Compound & Space group & System & Functional & Remark & Result \\
\hline
cation-anion co-doped m-Hf0.5Zr0.5O2 (P21/c), La on 12.5% of cation sites, F on 6.25% of anion sites & - & stress-free, Hf14Zr14La4O60F4 SQS supercell, one configuration & r2SCAN+rVV10 & - & effective coordination number (ECN) of O 3.3; average bond distance of O to its bonded neighbors 2.149 Å; effective coordination number (ECN) of F 2.6; average bond distance of F to its bonded neighbors 2.258 Å \\
CN adlayer on Al-terminated Al3Ta(110) & - & lateral cell area: 1.4 nm² & optB88-vdW//rev-vdW-DF2 & not checked against measurements; the surface itself rearranges; may be far too high, as forms that rebuild the surface were set aside & Ē_f per adsorbate (θ = 7.2 nm⁻², zero of energy: CH4(g), NH3(g), H2(g)) 1.95 eV \\
SiI2 adsorbed on Si-terminated tetragonal WSi2(112) & - & - & RPBE//rev-vdW-DF2 & the same calculation in rev-vdW-DF2 missed its lab check; a pose with a barely broken bond is lower; some starts fell apart, so it may be short-lived & ΔE_ads (negative for stable adsorption) -1.52 eV; formation energy E_f with respect to gaseous HI, SiH4 and H2 -1.55 eV \\
a-In-Zn-O (cation ratio In:Zn = 1:3) & - & O atom (of a hydroxyl; neighbours Zn at 2.03 Å (which has 4 O), Zn at 2.04 Å (4 O), Zn at 2.09 Å (4 O); H at 1.003 Å; 1.0 Å from the defect) at interstitial H (charge +1; as a hydroxyl; nearest metals Zn at 2.3 Å, Zn at 2.4 Å, Zn at 2.4 Å, Zn at 2.6 Å and Zn at 2.6 Å) & r2SCAN ΔSCF & a learned potential made the glass; without the cell's charged background, about 0.2 eV higher per unit of positive charge & O 1s binding energy relative to the average for oxygen in the defect-free film 1.39 eV \\
InGaZnO4 & P2/m & F at an interstitial site (F_i), Ga and Zn ordered in rows, charge 0, spin 1/2, about Cs symmetry, nucleus: Ga with 4 O at 1.81 to 1.86 Å, 1.81 Å from the atom with the most spin & DD-PBE0 on HSE06 geometries & the isotropic part lacks core polarization & isotropic hyperfine parameter a(⁶⁹Ga) -78.6 MHz; axial hyperfine coupling constant b of ⁶⁹Ga (with A∥ = a + 2b) 1.51 MHz \\
MgO & - & substitutional S impurity at the O site (S_O), spin state with total moment 1 μB for defect charge +1 and 0 μB for defect charge 0 & DD-r2SCAN & such values missed their lab check & 0 K emission peak width (FWHM) for capture of a CBM electron by the +1 charge state 0.68 eV \\
Ru & P63/mmc & brittle cleavage along a (0001) sheet of Ca solutes occupying Ru lattice sites, calcium sheet concentration 3.95/nm², equivalent to 1 in every 4 primitive planar cells, neutral supercell, split at an interlayer distance of 2.13 Å and then relaxed, Ca on the exposed face & r2SCAN meta-GGA & - & net Bader charge of calcium 1.33 e; minimum Ca-Ru distance 2.992 Å; signed perpendicular distance Δz of Ca above the outermost atom of the host 1.32 Å \\
α-quartz GeO2 & P3121 & vacancy of O, charge +1, spin 1/2, about C1 symmetry, nucleus: O with 2 Ge at 1.74 to 1.77 Å, 1.77 Å from the atom with the most spin, the higher in isotropic coupling's size of 2 such & r2SCAN on HSE06 geometries & this charge is never the stable one & quadrupolar coupling constant χ of oxygen-17 -7.77 MHz; Voronoi atomic spin population ρ 0.083 electrons \\
amorphous InGaZnO_x (In/Ga/Zn molar ratio 2/1/2) & - & Zn atom (bonded to 5 O; to 4 O without the defect; 2.43 Å from the defect) at interstitial H (charge -1; as a hydroxyl; nearest metals Zn at 2.4 Å, Zn at 2.4 Å, Zn at 2.6 Å, In at 2.9 Å and In at 3.0 Å) & r2SCAN meta-GGA & such values missed their lab check; a learned potential made the glass; it may ionize in a larger cell; metals trap two of the electrons, and in HSE06 such forms are almost never as stable as charge +1; includes a lasting rearrangement of the glass; the sign means little, as η is near 1 & ⁶⁷Zn quadrupolar coupling constant C_Q 17.6 MHz; quadrupolar asymmetry 0.92 \\
zinc-blende InP & F-43m & Cu on In's site, in its lowest form at each charge & HSE06 hybrid DFT & - & principal value of the isotropic elastic dipole tensor, P, for q = -2 and E_F = E_VBM (positive = expansive) -6.8 eV \\
amorphous InGaZnO_x (In/Ga/Zn molar ratio 2/3/1) & - & In atom (bonded to 6 O; to 5 O without the defect; 3.54 Å from the defect) at an O vacancy holding one H (charge +1; as H on metal; the missing O was bonded to 2 In, 1 Ga and 1 Zn; nearest metals Ga at 1.8 Å, In at 2.1 Å, Zn at 2.5 Å, In at 2.5 Å and In at 3.6 Å) & r2SCAN meta-GGA & such values missed their lab check, which had only other elements; a learned potential made the glass & C_Q(¹¹⁵In) 365 MHz; quadrupolar asymmetry 0.29 \\
antiperovskite Y3TlC & Pm-3m & r²SCAN geometry & GGA-PBEsol & its Fermi surface is small, so slight doping could change this greatly & resistivity–mean free path product, constant-λ approximation 365 ×10⁻¹⁶ Ω m² \\
amorphous Si3N4 film surface with NH2 and NH site densities of 4.3 and 4.3 nm⁻², respectively & - & reaction N-H* + MoO2Cl2 → N-MoO2Cl* + HCl at a full inhibitor layer of HCOOH (bound by HCOOH + NH2* → CHO2* + NH3; 4.3 per nm²), less one molecule per cell,, slab cell with a surface area of 1.16 nm² & rev-vdW-DF2//r2SCAN+rVV10 & not checked against measurements; its edge-sharing tetrahedra may be unusually reactive; one patch of a glass that a learned potential made; the slab has a lower form & E_TS − E(separated reactants) 0.23 eV; energy barrier with respect to the adsorbed state 1.13 eV; ΔE, separated reactants → adsorbed products -0.50 eV; reaction energy from the separated reactants to the separated products -0.11 eV \\
otherwise clean GaAs(001)-c(4×4)α & - & reaction H* + H* → H2(g) (recombinative desorption) at the two atoms of one dimer (Ga-H and As-H), at the center dimer of a dimer block, 1.28 nm² supercell & r2SCAN+rVV10 & the surface rearranged as it relaxed & ΔZPE‡ -0.08 eV; change in zero-point energy on reaction to the separated products -0.12 eV \\
isolated neutral Be–O atom pair & - & lowest state identified, spin-unrestricted SCF & scalar-relativistic MP2 & unlike r2SCAN's & 2M_S at R = 0.15 Å 2; 2M_S at R = 0.6 Å 2 \\
gas-phase dissociation In(CH2tBu)Cl2 → In(CH2tBu)Cl + Cl & - & - & r2SCAN-D4//ωB97X-D3(BJ) & not checked against measurements & bond dissociation energy D_0 3.88 eV \\
hydrolysis of the Sn–O bond in the SnO2 cluster model Sn(OH)3-OSn(OH)3 by H2O in aqueous solution & - & microsolvated by 4 additional waters, hydrolysis in pure water & ωB97M-V/SMD//B3LYP-D4 & this method missed its lab check; includes the metal's uptake of water; the metal may hold too few waters; forms with a further bridge, which can be much lower, were left out & Gibbs energy change ΔG for forming the prereaction complex from the separated reactants at 25 °C -76.5 kJ/mol; Gibbs free energy of activation for Sn–O bond cleavage at 25 °C relative to the separated reactants -32.6 kJ/mol; ΔG_PC relative to isolated reactants (T = 25 °C) -48.9 kJ/mol \\
bare GaP(110) & - & reaction Al(CH3)3(g) → Al(CH3)2* + CH3* (dissociative adsorption; Al(CH3)2 goes to the P atom and CH3 to the Ga atom) at two bonded surface atoms (bare Ga and bare P), lateral cell size 1.25 nm² & r2SCAN+rVV10 & charges from the smooth valence density & total Bader charge of the atoms that came from the gas (at the transition state) 0.32 e; total Bader charge of the atoms that came from the gas (with the products adsorbed) 0.35 e \\
reaction Rh(cod)Cp(g) + 1/4 CH3OH(g) → Rh(s) + cod(g) + CpH(g) + 1/4 CO(g) & - & cod: 1,5-cyclooctadiene & CCSD(T) with measured sublimation enthalpies & - & ΔH_298K for the reaction 0.58 eV \\
SiCl2I2* → SiCl2I* + I* on Ru/Si-terminated RuSi(110) with the CsCl structure & - & - & RPBE//rev-vdW-DF2 & it probably has a faster way to split & TS energy vs. gas-phase reactant 0.38 eV \\
α-cristobalite SiO2(101) with 4.9 single silanols per nm² & - & C atom (bonded to 3 H and C; 2.3 Å above the adsorbate-free surface's top heavy atom) of intact adsorbed GaEt3, coverage 0.61 per nm² & r2SCAN ΔSCF on r2SCAN+rVV10 geometries & its lab check passed, but had no case like this & C 1s XPS peak position on a binding-energy scale zeroed at the adsorbate-free surface's vacuum level and calibrated with one measured line 290.00 eV \\
aqueous cleavage of the Si-N bond of Si(NH2)3-N(SiH3)2 (a cluster model of silicon nitride) by HO2⁻ (keeping its O-O bond) & - & explicit solvation by 3 further H2O, 1 mol dm⁻³ etchant, by an associative mechanism & r2SCAN-D4/SMD//B3LYP-D4 & this method missed its lab check; the change with temperature is unreliable; ωB97M-V's Si-N barriers are far below those from measured etch rates & log10 of the per-bond transition state theory rate in s⁻¹ at 80 °C in 1 M etchant 2.4 \\
reaction CH3CCHC(CH2)O* + O* → CH2CCHC(CH2)O* + OH* on the Mo(110) surface & - & - & optB88-vdW//rev-vdW-DF2 & the same calculation in rev-vdW-DF2 missed its lab check & activation energy relative to the separately adsorbed reactants 1.56 eV \\
gas-phase dissociative ionization e⁻ + SiCpH2 → SiCpH⁺ + H + 2 e⁻ & - & - & CCSD(T)//ωB97X-D3(BJ) & not checked against measurements & 0 K thermochemical threshold energy 9.72 eV \\
ordered Hf0.5Zr0.5O2 & P-1 & substitutional La impurity at the Hf site (La_Hf), ordered alloy, chemical potentials referenced to the elemental phases & rev-vdW-DF2 with HSE06 band edges & not checked against measurements & formation energy for E_F in the middle of the band gap 2.15 eV; most stable charge state with the Fermi level at midgap -1 e \\
polar orthorhombic (Pca21) ZrO2 with Al on 18.8% of the cation sites and compensating vacancies on 4.69% of the O sites & - & stress-free, one quasi-random Zr26Al6O61 cell, single domain, axis 1 the long one and 3 along the polarization as counted from fluorite & HSE06 hybrid DFT & not checked against measurements; the polar phase is strongly distorted; functionals disagree widely & e33 piezoelectric coefficient -0.66 C/m2 \\
bare cubic TaN(100), distorted & - & F atom (bonded to C; one of 6 alike) of intact adsorbed hexafluoroacetylacetone (enol), coverage 0.65 per nm² & PBEsol ΔSCF on r2SCAN+rVV10 geometries & not checked against measurements; the thin slab distorts; the surface is metastable, as it has a lower form; the slab is probably too thin, so it may be 0.4 eV off & core-level F 1s binding-energy shift (relative to F bonded to C in gaseous Hhfac, 1.34 Å from its heavy neighbour, after adding the adsorbate-free surface's work function) -2.78 eV \\
a-HfO2 with an OH site density of 6.7 sites/nm² & - & reaction SiH3Me → SiH2Me* + H* (SiH3Me = methylsilane), slab cell with a surface area of 1.19 nm² & HSE06-D3(BJ)//r2SCAN+rVV10 & r2SCAN+rVV10 missed its lab check on barriers; one patch of a glass that a learned potential made & energy barrier with respect to the adsorbed state 0.83 eV; E_TS − E(separated reactants) 0.10 eV \\
NiAl & Pm-3m & S trapped at a vacancy of Ni & PBEsol on rescaled r2SCAN geometries & not checked against measurements & base-10 logarithm of the number of vacancies per host atom needed to bind half of the sulfur atoms at 100 °C -36.1; base-10 logarithm of the number of vacancies per host atom needed to bind half of the sulfur atoms at 400 °C -20.1; base-10 logarithm of the number of vacancies per host atom needed to bind half of the sulfur atoms at 800 °C -12.6 \\
NO adlayer on Al-terminated Al3Ti(110) & - & lateral cell area: 1.4 nm² & rev-vdW-DF2 & not checked against measurements; the surface itself rearranges & mean energy of adsorption per adsorbed species at 4.3 nm⁻² (more negative = stronger binding, zero = unbound) -2.93 eV \\
Si-substituted rutile TiO2 (1 Si_Ti per 8-f.u. cell) & - & film orientation: (001), biaxial strain: +2%, SG: C2, axes: ideal rutile cell, a ≤ b & DFT-LDA & the same calculation in r2SCAN+rVV10 missed its lab check; functionals disagree on how polar it is; the cell is polar, so this may be a frozen ferroelectric's response; r2SCAN+rVV10 missed a lab check of how strain shifts anatase's soft mode; undoped rutile TiO2 comes out much too soft & wavenumber of the soft transverse optical phonon polarised along a 50 cm-1; soft-mode wavenumber along b 50 cm-1; soft-mode frequency along the c axis 117 cm-1; fraction of the a-axis ionic permittivity due to the soft mode 0.15; b-axis soft-mode contribution normalized to the b-axis ionic dielectric constant 0.15; relative weight of the soft mode in the phonon part of the permittivity (E ∥ c) 0.33 \\
B segregant at the Σ11 (113)[1-10] STGB in fcc Ir & - & areal solute density 1/0.86 nm⁻² & RPBE & only its sign in r2SCAN was checked against measurements & ΔW_sep per solute atom (Rice-Wang), solute at the most stable site of either fracture surface, negative for embrittlement -0.74 eV \\